According to r2SCAN+rVV10, the TiCoSb(100) [F-43m]/LaOS(201) [Cmce] interface has a work per unit area to separate the interface into two free surfaces of 1.78 J/m^2, a closest atomic contact across the interface of 1.74 Å and an interfacial dipole shift of 0.20 eV.
According to r2SCAN+rVV10, the ScSe(100) [Fm-3m]/ZnCO3(10-14) [R-3c] interface (remark: this method failed a lab check: work of separation) has a work per unit area to separate the interface into two free surfaces of 0.74 J/m^2.